Simulation summary

- Al$_{4}$In$_{2}$N$_{3}$P$_{3}$ (P3m1), neutral vacancy on the aluminum sublattice (V$_\text{Al}$) (site 3 of 4), 48-atom supercell: r2SCANh calculated energy gap between occupied and unoccupied states 0.000 eV
- NiPt$_{3}$Fe$_{2}$(1 1 0) surface (P4/mmm), 5.7-Å-thick slab: DFT (r2SCAN) electronic density of states near the Fermi level (within about 0.2 eV) 0.748 states/eV per atom, spin polarisation in the vicinity of the Fermi level -69.19 %, largest on-site spin moment 3.482 μ_B
- Mn2FePtNi2 (P4mm), (110) surface, 7.7 Å film: DFT (r2SCAN) electronic density of states near the Fermi level (within about 0.2 eV) 0.471 states/eV per atom, spin polarisation in the vicinity of the Fermi level -43.08 %, largest on-site spin moment 4.289 μ_B
- PdTi$_{3}$Pt$_{4}$Si$_{2}$Ge$_{2}$ (I4mm): PET-OMat-S (machine-learned potential) heat of formation -0.65 eV per atom